First-principles data

r²SCAN+rVV10 gives single Co adatom on a free-standing pristine InSe monolayer (remark: not checked against measurements) a through-sheet diffusion barrier from the deepest site of 1.25 eV. r²SCAN+rVV10 gives one Ca atom on a free-standing 1H-MoS2 sheet with an isolated Mo vacancy (remark: not checked against measurements; assumes that the spin changes freely; leaving the opening costs more) a through-sheet diffusion barrier from the deepest site of 1.73 eV. RPBE on r²SCAN+rVV10 geometries gives one Li atom on free-standing monolayer 1H-WSe2 with one W vacancy (remark: not checked against measurements; leaving the opening costs more) a through-sheet diffusion barrier from the deepest site of 0.99 eV. RPBE on r²SCAN+rVV10 geometries predicts that one Pd atom on free-standing pristine monolayer InSe (remark: not checked against measurements) has a through-sheet diffusion barrier from the deepest site of 1.40 eV. HSE06+rVV10 on r²SCAN+rVV10 geometries predicts that single V atom on free-standing ML 1T-SnS2 with a top-bottom S vacancy pair at the shortest possible separation (remark: not checked against measurements; may not be converged; assumes that the spin changes freely; a lower state that displaces an atom of the sheet isn't counted) has a through-sheet diffusion barrier from the deepest site of 1.54 eV. RPBE on r²SCAN+rVV10 geometries predicts that single rhodium adatom on suspended monolayer MoTe2 (1H polytype) without defects (remark: not checked against measurements) has a through-sheet diffusion barrier from the deepest site of 1.44 eV. rev-vdW-DF2 on r²SCAN+rVV10 geometries predicts that single Au adatom on a free-standing pristine InSe monolayer (remark: not checked against measurements; may not be converged) has a through-sheet diffusion barrier from the deepest site of 1.43 eV. HSE06+rVV10 on r²SCAN+rVV10 geometries gives 1T-SnS2 monolayer, free-standing, with one top-side S point vacancy and one Zn atom (remark: not checked against measurements; may not be converged; a lower state that displaces an atom of the sheet isn't counted) a through-sheet diffusion barrier from the deepest site of 1.64 eV.